We ran optB88-vdW on SnReS$_4$ (space group P3m1) and found that its volume is 21 Å³/atom. When Y2O2Te (space group I4/mmm) (-1% biaxial strain in the (110) plane) is calculated with vdW-DF-cx, the theoretical band-gap energy is 1.1 eV. When unstrained C (diamond, Fd-3m) is measured, the hole mass is 0.75 m_e (Hall effective mass). We ran SCC-DFTB (tight binding) on carbon (space group C2/m) (+1% uniaxial strain along [100], other dimensions held) and found that its hole eff. mass (directional harmonic avg.) is 0.720 m_0. When C$_7$H$_3$F$_2$P (space group P2$_1$/m) is calculated with r²SCAN+D4, the theoretical E$_g$^dir is 3.013 eV.